{"compound": "Ba4N2HBr", "space_group": "R-3m", "system": "neutral Ba vacancy (6-fold site), 32-atom cell", "method": "r2SCAN", "net μ_spin per cell [μ_B]": 2, "largest local spin magnetic moment μ_spin [μ_B]": 0.635}